Simulation summary

orthorhombic hafnium oxide (Pca2₁, orthorhombic), H–H defect pair (Hᵢ–Hᵢ), in its lowest form at each charge; HSE (remark: the pair may not be bound; not checked against measurements); defect level E(+2/0) − Ev, hydrostatic strain with ΔV/V₀ = -1.5% 3.845 eV; defect level E(+2/0) − Ev, hydrostatic strain with ΔV/V₀ = +1.5% 3.819 eV; (+2/0) charge transition level above the VBM at -2% biaxial strain in the (001) plane 3.859 eV; (+2/0) charge transition level above the VBM at +2% biaxial strain in the (001) plane 3.777 eV; Fermi level above EV at which the stable charge state changes between +2 and 0, at -1% strain under uniaxial stress along [100] 3.808 eV; Fermi level above EV at which the stable charge state changes between +2 and 0, at +1% strain under uniaxial stress along [100] 3.844 eV
diamond cubic Si (Fd-3m), vacancy of Si next to interstitial F, in its lowest form at each charge; HSE (remark: the spin is unsure); defect level E(0/-1) − Ev, hydrostatic strain with ΔV/V₀ = -1.5% 0.990 eV; defect level E(0/-1) − Ev, hydrostatic strain with ΔV/V₀ = +1.5% 0.917 eV; defect level (0/-1) above Ev with +2% biaxial strain in the (001) plane, in the energetically preferred orientation 0.797 eV; Fermi level above EV at which the stable charge state changes between 0 and -1, for the lowest-energy defect orientation at -1% strain under uniaxial stress along [110] 1.015 eV; Fermi level above EV at which the stable charge state changes between 0 and -1, for the lowest-energy defect orientation at +1% strain under uniaxial stress along [110] 0.911 eV
aluminum nitride, Ge–Si defect pair (Ge_Al–Si_Al), in its lowest form at each charge; HSE (remark: the pair may not be bound; its two charges lie on unlike sites or axes; not checked against measurements); defect level E(+2/0) − Ev, hydrostatic strain with ΔV/V₀ = -1.5% 4.168 eV; defect level E(+2/0) − Ev, hydrostatic strain with ΔV/V₀ = +1.5% 4.028 eV; (+2/0) charge transition level above the VBM at -2% biaxial strain in the (001) plane 4.267 eV; (+2/0) charge transition level above the VBM at +2% biaxial strain in the (001) plane 3.897 eV; Fermi level above EV at which the stable charge state changes between +2 and 0, for the lowest-energy defect orientation at -1% strain under uniaxial stress along [100] 4.128 eV; Fermi level above EV at which the stable charge state changes between +2 and 0, for the lowest-energy defect orientation at +1% strain under uniaxial stress along [100] 4.059 eV